| formula | space group | system | theory | remark | result |
|---|---|---|---|---|---|
| Ge₄SeS₃ | P-1, No. 2 | aluminum interstitial defect (Alᵢ), an ordered alloy | HSE | a lower state may be missing; this method missed its lab check | transition level above valence band (+3/+1) 0.48 eV; transition level below conduction band (+3/+1) 1.16 eV |
| In3AlAs4 | P-43m | Nb on In's site, an ordered alloy | DD-RSH-CAM | spin-orbit coupling matters here, and is left out; less sure for a partly filled d or f shell; a charge may not be stable | transition level above valence band (+2/+1) 0.02 eV; transition level below conduction band (+2/+1) 1.13 eV |
| Si-I | - | pair made of substitutional germanium and substitutional sulfur (GeSi–SSi), net spin 0 μB at charge +2 and 1 μB at charge +1 | HISS | this method missed its lab check | transition level above valence band (+2/+1) 0.67 eV; transition level below conduction band (+2/+1) 0.75 eV |
| interstitial Ge in amorphous SiOCN containing 11% H | - | mean over cells' lowest sites | r²SCAN | not checked against measurements; the glass is a bond-switching model | transition level above valence band (+2/0) 1.17 eV |